Simulation summary

compound; system; theory; remark; result
oxygen-deficient Al-doped rutile TiO2 (2 Ti-site Al and 1 O vacancy in 16 f.u.); lowest arrangement found, (001) film at 0% biaxial strain, space group Fmm2, the ideal rutile cell's axes a ≤ b; r2SCAN+rVV10; "not checked against measurements; functionals disagree on whether it's polar; the cell is polar, so this may be a frozen ferroelectric's response; undoped rutile TiO2 comes out much too soft; includes local shifts around the defects"; ionic contribution to the polarization based on formal charges 7.6 μC cm⁻²
isolated neutral N–Te atom pair; lowest-energy state found, with respect to the isolated atoms; scalar-relativistic ωB97M-V; not checked against measurements; "pair potential V(r) at r = 0.45 Å 1034.3 eV; pair potential V(r) at r = 0.5 Å 768.0 eV; pair potential V(r) at r = 0.6 Å 436.1 eV; pair potential V(r) at r = 0.7 Å 259.9 eV; pair potential V(r) at r = 0.8 Å 162.3 eV; pair potential V(r) at r = 0.9 Å 104.4 eV"